formula, symmetry, case, theory, remark, result
amorphous HfO2 with 6.7 OH per nm², -, "N atom (in C6H19AlN3; bonded to 2 C and Al, and to Hf of the surface) of reacted Al(NMe2)3 (turned into C6H19AlN3 (with H from the slab, on Hf and O)), coverage 0.84 per nm²", HSE06 ΔSCF on r2SCAN+rVV10 geometries, "not checked against measurements; one small patch, and a learned potential made the glass; other products may be lower", N 1s binding energy shift relative to N bonded to 2 C and Al in gas-phase Al(NMe2)3 0.25 eV
pseudomorphic Al0.25Ga0.75N on GaN(0001), -, N atom (bonded to 3 Ga at 1.86 to 2.02 Å and 1 Al at 1.91 Å; 3.2 Å from the defect's centre; 6.0 Å into the Al0.25Ga0.75N from the interface at the Ga face (0001) of GaN) at an N vacancy (charge +3; 6.1 Å into the Al0.25Ga0.75N from the interface at the Ga face (0001) of GaN) in a stack, HSE06 ΔSCF, atoms' shifts narrowly missed their lab check; one small model of the interface; the alloy is an ordered stand-in, XPS binding-energy shift of N 1s from the same atom's defect-free value 1.33 eV
bare C54-TiSi2(001), -, "N atom (bonded to 2 C and Zr, and to Ti of the surface; one of 3 alike) of intact adsorbed ZrCp(NMe2)3, coverage 0.64 per nm²", RPBE ΔSCF on r2SCAN+rVV10 geometries, "not checked against measurements; the thin slab distorts; the surface is metastable, as it has a lower form; at best metastable, as a reacted form is lower", "core-level N 1s binding-energy shift (relative to N bonded to 2 C and Zr in gaseous ZrCp(NMe2)3, a mean over 3 such atoms, after adding the adsorbate-free surface's work function) -0.31 eV"
clean amorphous InGaZnO4, -, "N atom (bonded to 2 C and Zr, and to Zn of the surface) of intact adsorbed ZrCp(NMe2)3, coverage 0.86 per nm²", PBEsol ΔSCF on r2SCAN+rVV10 geometries, "not checked against measurements; one small patch, and a learned potential made the glass; at best metastable, as a reacted form is lower", "N 1s chemical shift relative to N bonded to 2 C and Zr in gaseous cyclopentadienyltris(dimethylamido)zirconium, averaged over 3 such atoms 1.34 eV"
Al2O3/Al0.25Ga0.75N(0001) stack, -, N atom (bonded to 1 Al at 1.89 Å and 3 Ga at 1.95 to 1.97 Å; 3.9 Å from the defect's centre; 6.1 Å into the Al0.25Ga0.75N from the interface at the N face (000-1) of Al0.25Ga0.75N) at interstitial H (charge -1; 4.8 Å into the Al0.25Ga0.75N from the interface at the N face (000-1) of Al0.25Ga0.75N) in a stack, HSE06 ΔSCF, atoms' shifts narrowly missed their lab check; one small model of the interface; the glass has partly ordered, N 1s core-level shift relative to the mean binding energy inside defect-free Al0.25Ga0.75N -0.30 eV
GaN/Si3N4 heterostructure formed on the polar surfaces of GaN, -, N atom (bonded to 3 Si at 1.69 to 2.08 Å; 2.3 Å from the defect's centre; 3.1 Å into the amorphous Si3N4 from the interface at the N face (000-1) of GaN) at interstitial H (charge -1; 1.0 Å into the amorphous Si3N4 from the interface at the N face (000-1) of GaN) in a stack, r2SCAN ΔSCF on HSE06 geometries, atoms' shifts narrowly missed their lab check; one small model of the interface, XPS binding-energy shift of N 1s from the same atom's defect-free value -1.65 eV
OH/NH-terminated β-Si3N4(0001) with 6.0 OH nm⁻² and 6.0 NH nm⁻², -, "N atom (in C11H24N3Zr; bonded to 2 C and Zr; N-C 1.45 Å, N-Zr 2.11 Å) of reacted ZrCp(NMe2)3 (turned into C11H24N3Zr (with H from the slab, on O)), coverage 0.67 per nm²", PBEsol ΔSCF on r2SCAN+rVV10 geometries, "not checked against measurements; the surface is metastable, as it has a lower form; other products may be lower", "N 1s chemical shift relative to N bonded to 2 C and Zr in gaseous cyclopentadienyltris(dimethylamido)zirconium, averaged over 3 such atoms -0.22 eV"
wurtzite GaN, P63mc, "Be on Ga's site next to Si on Ga's site, charge 0, atom: N with 1 Si at 1.75 Å, 2 Ga at 1.98 Å and 1 Be at 2.02 Å, 1.8 Å from the defect", HSE06 ΔSCF on r2SCAN geometries, such values missed their lab check, "EB(N 1s) − EB(N 1s, perfect crystal) 0.00 eV"
OH-terminated anatase TiO2(001) (4.7 terminal OH nm⁻²), -, "N atom (in C6H16N, which has no bond to the surface; bonded to H and 3 C; donating an H bond to O) of reacted NEt3 (turned into C6H16N (with H from the slab, with no bond to the surface)), coverage 0.78 per nm²", r2SCAN ΔSCF on r2SCAN+rVV10 geometries, not checked against measurements; the real surface's full reconstruction is left out; other products may be lower, core-level N 1s binding-energy shift (relative to N bonded to 3 C in gaseous NEt3) 3.04 eV; initial-state part of the N 1s shift (relative to N bonded to 3 C in gaseous NEt3) 4.15 eV; final-state (screening) part of the N 1s shift (relative to N bonded to 3 C in gaseous NEt3) -1.11 eV
hydroxylated α-Al2O3(0001) termination with 15.3 μ-OH/nm², -, "N atom (in a molecule with no bond to the surface; bonded to 2 C and Mo; one of 2 alike) of intact adsorbed Mo(NtBu)2(NMe2)2, coverage 0.73 per nm²", HSE06 ΔSCF on r2SCAN+rVV10 geometries, not checked against measurements, ΔBE(N 1s) relative to N bonded to 2 C and Mo in vapor-phase Mo(NtBu)2(NMe2)2 -0.68 eV
"(2×1)-reconstructed Si(100) surface with one Si–OH and one Si–H per dimer, all Si–OH on the same side of the row", -, "N atom (in a molecule with no bond to the surface; bonded to 3 C; accepting an H bond from O) of intact adsorbed NEt3, coverage 0.85 per nm²", r2SCAN ΔSCF on r2SCAN+rVV10 geometries, "not checked against measurements; the surface is metastable, as it has a lower form", core-level N 1s binding-energy shift (relative to N bonded to 3 C in gaseous NEt3) -0.06 eV; initial-state part of the N 1s shift (relative to N bonded to 3 C in gaseous NEt3) 1.24 eV; final-state (screening) part of the N 1s shift (relative to N bonded to 3 C in gaseous NEt3) -1.30 eV
α-cristobalite SiO2(101) with 4.9 single silanols per nm², -, "N atom (in F4H3N2W; bonded to 2 H, N and W) of the adsorbed product of the step O-WF5* + N2H4 → O-WF4(NHNH2)* + HF (earlier: WF6 binds at O-H and loses F as HF), coverage 0.61 per nm²", r2SCAN ΔSCF on r2SCAN+rVV10 geometries, not checked against measurements; the product may have lower forms, ΔBE(N 1s) vs. N bonded to 2 H and N in N2H4(g) 1.73 eV; initial-state contribution to the N 1s core-level shift relative to N bonded to 2 H and N in gas-phase N2H4 3.37 eV; N 1s final-state shift vs. N with 2 H and one N as nearest neighbors in N2H4 vapor -1.64 eV